Computed values

ZrCo2RuB (P4/mmm) by DFT-r2SCAN => real part of the relative permittivity at 633 nm 19, ε2 at 633 nm 23
CuPdP2O7 (C2/c) by DFT-r2SCAN => m* of holes at 5° from the c-axis 2.3 m_0, hole effective mass along the b axis 12 m_0, hole effective mass at 5° from the a* axis 14 m_0
KGeF3 (P2_1/m) by r2SCAN+rVV10 => hole effective mass along the b axis 1.2 m_0, a-axis hole effective mass 2.7 m_0, effective hole mass along the ab-plane normal 43 m_0
leningradite (PbCu3V2O8Cl2) by DFT-r2SCAN => electron m* (∥ c) 2.0 m_0, effective mass of electrons along the crystallographic b axis 26 m_0, me*[100] 35 m_0
CuPd2Se2 (Ibam) by DFT-r2SCAN => mean Bader basin volume V_Bader of Cu 11.2 Å3, mean Bader basin volume V_Bader of Pd 16.6 Å3, mean Bader basin volume V_Bader of Se 19.7 Å3
LaY3S4 (Cmmm) by DFT-r2SCAN => plasma frequency 5.84 eV, root-mean-square Fermi velocity 7.66 ×10⁵ m/s, λ × ρ0 11.9 ×10⁻¹⁶ Ω m², plasma frequency along the direction where it is lowest 5.76 eV, maximum Drude plasma frequency 5.89 eV, resistivity–mean free path product along the best axis 11.7 ×10⁻¹⁶ Ω m²
Y2PdCuAl4 (Amm2) by DFT-r2SCAN => CIELAB lightness L* 79, a* -2, CIE 1976 b* coordinate 2, C* (CIELAB color) 3
Rb3Ba2PaS6 (C2/m) by r2SCAN+rVV10 => centroid of the occupied Pa 5f PDOS (E_VBM = 0) -0.65 eV, occupation n_3p per S atom 5.0, centroid of the occupied S 3p PDOS (E_VBM = 0) -1.00 eV
MgInBi (Pnma) by r2SCAN+rVV10 => worst-axis ρ0λ 44.5 ×10⁻¹⁶ Ω m²
Ba2RhPtIn6 (Immm) by DFT-r2SCAN => absorptive part of the interband relative permittivity at 0.5 eV 23, absorptive part of the interband relative permittivity at 0.75 eV 27, absorptive part of the interband relative permittivity at 1 eV 31, absorptive part of the interband relative permittivity at 1.25 eV 34, absorptive part of the interband relative permittivity at 1.5 eV 31, absorptive part of the interband relative permittivity at 2 eV 25
PdAgZn4 (Cmmm) by DFT-r2SCAN => worst-axis ρ0λ 12.6 ×10⁻¹⁶ Ω m²
GaHf3N2 (P6_3/mmc) by DFT-r2SCAN => worst-axis ρ0λ 27.2 ×10⁻¹⁶ Ω m²